Computed values

The reaction Si-H* + MoO2Cl2 → Si-MoO2Cl* + HCl (ligand exchange on a hydrogen-ended surface) on Si(110) terminated by one H atom per outermost Si atom (1.25 nm² surface cell) was studied in HSE06-D3(BJ)//r2SCAN+rVV10 (remark: not checked against measurements), where its activation barrier (from the adsorbed state) equals 1.68 eV, its transition-state energy (relative to the separated reactants) equals 1.19 eV, its reverse barrier (from the adsorbed products) equals 0.91 eV and its overall barrier (largest rise from any state to a later one, desorption included) equals 1.68 eV.
Within rev-vdW-DF2//r2SCAN+rVV10, the reaction O-H* + Mo(C6H6)2 → O-Mo(C6H6)(C6H6·H)* at a full inhibitor layer of acetic acid (bound by AcOH + OH* → C2H3O2* + H2O; 3.4 per nm²) on amorphous SiO₂ with 4.1 OH/nm² (1.45 nm² supercell) (remark: not checked against measurements; one patch of a glass that a learned potential made; the slab has a lower form) is found to have an activation barrier (from the adsorbed state) of 2.63 eV.